DFT results

- tetragonal ZrScRu<sub>2</sub>Co<sub>4</sub>C<sub>2</sub> (I4/mmm, tetragonal): r²SCAN density of states within about 0.4 eV of the Fermi level 0.479 states/eV per atom, spin polarisation near the Fermi level -7.81 %, highest zone-centre vibration of the computed cell 778.4 cm⁻¹, largest spin moment on one atom 0.904 μB, energy of mixing from ScRuCo2C and ZrRuCo2C in the P4/mmm structure -5.923 meV/atom
- trigonal TaMo<sub>3</sub>Se<sub>7</sub>Te (P3m1, trigonal), under 3 GPa pressure: optB88-vdW density of states within about 0.4 eV of the Fermi level 0.250 states/eV per atom
- tetragonal TiTaO<sub>4</sub> (I4<sub>1</sub>md, tetragonal): GGA-PBEsol density of states within about 0.4 eV of the Fermi level 0.515 states/eV per atom, spin polarisation near the Fermi level 36.98 %, largest spin moment on one atom 0.442 μB
- tetragonal MnZnO<sub>2</sub> (P-4m2, tetragonal): MS1 density of states within about 0.4 eV of the Fermi level 0.138 states/eV per atom, spin polarisation near the Fermi level 95.66 %, largest spin moment on one atom 4.461 μB, energy of mixing from ZnO and MnO in the F-43m structure -18.12 meV/atom
- hcp Li (P63/mmc): GGA-PBEsol density of states within about 0.4 eV of the Fermi level 0.469 states/eV per atom, highest zone-centre vibration of the computed cell 328.9 cm⁻¹
- monoclinic ordered Ba<sub>2</sub>Zn<sub>0.5</sub>Cd<sub>0.5</sub> (P2/m, monoclinic): WC (remark: doubtful: it relaxed to a cell whose proportions differ from the given one's by over 8%) density of states within about 0.4 eV of the Fermi level 0.893 states/eV per atom
- rhombohedral PbSi<sub>6</sub>C<sub>2</sub>Ge<sub>5</sub> (R3m, rhombohedral): optB88-vdW density of states within about 0.4 eV of the Fermi level 0.079 states/eV per atom
- rhombohedral VW (R-3m, rhombohedral), (4,4) superlattice: GGA-PBEsol density of states within about 0.4 eV of the Fermi level 0.891 states/eV per atom
- Pd2SO (Fmmm): LDA density of states within about 0.4 eV of the Fermi level 0.281 states/eV per atom, energy of mixing from PdO and PdS in the P42/mmc structure 74.08 meV/atom
- IrRhPt10 (I4/mmm), -1.5% biaxial strain in the (001) plane: optB86b-vdW density of states within about 0.4 eV of the Fermi level 1.483 states/eV per atom
- trigonal W<sub>2</sub>Re<sub>2</sub>S<sub>7</sub>Se (P3m1, trigonal): TM density of states within about 0.4 eV of the Fermi level 0.481 states/eV per atom
- monoclinic Ti<sub>3</sub>TaSe<sub>6</sub>Te<sub>2</sub> (P2/m, monoclinic): rev-vdW-DF2 density of states within about 0.4 eV of the Fermi level 0.498 states/eV per atom
- monoclinic Mg<sub>6</sub>Hf<sub>2</sub>ZrIn<sub>3</sub> (C2/m, monoclinic), under 6 GPa pressure: LDA density of states within about 0.4 eV of the Fermi level 0.434 states/eV per atom
- cubic NiZnAs (F-43m, cubic): GGA-PBEsol density of states within about 0.4 eV of the Fermi level 0.400 states/eV per atom
- tetragonal CaCo<sub>2</sub>B<sub>2</sub>O (I4/mmm, tetragonal): GGA-PBEsol density of states within about 0.4 eV of the Fermi level 0.240 states/eV per atom, highest zone-centre vibration of the computed cell 652.7 cm⁻¹
- tetragonal Ba<sub>4</sub>Mn<sub>4</sub>Sn<sub>3</sub>Ge (I4mm, tetragonal): HSE (remark: not the ground state) density of states within about 0.4 eV of the Fermi level 0.269 states/eV per atom, spin polarisation near the Fermi level -18.54 %, largest spin moment on one atom 4.623 μB
- NbNi (P4/nmm): WC density of states within about 0.4 eV of the Fermi level 0.728 states/eV per atom
- InGeSb (P213): WC density of states within about 0.4 eV of the Fermi level 0.593 states/eV per atom
- tetragonal PbGe<sub>13</sub> (I-4m2, tetragonal): rSCAN density of states within about 0.4 eV of the Fermi level 0.057 states/eV per atom
- tetragonal HfTiTa<sub>2</sub>Ge<sub>2</sub> (P4mm, tetragonal): HISS density of states within about 0.4 eV of the Fermi level 0.347 states/eV per atom, energy of mixing from HfTaGe and TiTaGe in the P4/nmm structure 10.93 meV/atom
- orthorhombic CaZr<sub>2</sub>Ir<sub>2</sub> (Fmmm, orthorhombic): AM05 density of states within about 0.4 eV of the Fermi level 0.658 states/eV per atom
- Sn3MoS6Se2 (P3m1): rVV10 density of states within about 0.4 eV of the Fermi level 0.294 states/eV per atom
- MnFeAuAl3 (I4/mmm): PBEsol+SOC density of states within about 0.4 eV of the Fermi level 0.763 states/eV per atom, largest spin moment on one atom 1.599 μB, largest orbital moment on one atom, in size 0.032 μB
- MgCd2Nd (Fm-3m): r²SCAN density of states within about 0.4 eV of the Fermi level 1.360 states/eV per atom, spin polarisation near the Fermi level 67.71 %, largest spin moment on one atom 3.474 μB, energy of mixing from Mg3Nd and Cd3Nd in the Fm-3m structure -83.57 meV/atom
- orthorhombic MoAl<sub>3</sub> (Fmmm, orthorhombic): HSE density of states within about 0.4 eV of the Fermi level 0.544 states/eV per atom, highest zone-centre vibration of the computed cell 413.3 cm⁻¹
- Pb4Hg2S3Se3 (C2/m): WC density of states within about 0.4 eV of the Fermi level 0.155 states/eV per atom
- monoclinic MnVFe<sub>10</sub> (C2/m, monoclinic): GGA-PBEsol (remark: doubtful) density of states within about 0.4 eV of the Fermi level 0.934 states/eV per atom, spin polarisation near the Fermi level 33.78 %, shear modulus (Hill average) 102.7 GPa, Young's modulus (Hill average) 265.7 GPa, highest zone-centre vibration of the computed cell 330.6 cm⁻¹, largest spin moment on one atom 2.224 μB
- trigonal Sn<sub>2</sub>WMoTe<sub>8</sub> (P3m1, trigonal): GGA-PBEsol density of states within about 0.4 eV of the Fermi level 0.372 states/eV per atom
- Ta4Mo3 (P6/mmm): AM05 density of states within about 0.4 eV of the Fermi level 0.826 states/eV per atom
- cubic Mn<sub>3</sub>Si (Pm-3n, cubic): r²SCAN density of states within about 0.4 eV of the Fermi level 1.009 states/eV per atom, spin polarisation near the Fermi level 48.19 %, largest spin moment on one atom 1.789 μB [expt.: Mn3Si (D0_3, Fm-3m): ordered moment 1.72 μB (for Mn, 4.2 K, C site)]
- L12 Cu<sub>3</sub>Pt: BEEF-vdW density of states within about 0.4 eV of the Fermi level 0.442 states/eV per atom
- Sn3Ge3Pb2 (R3m): SCAN+rVV10 density of states within about 0.4 eV of the Fermi level 0.150 states/eV per atom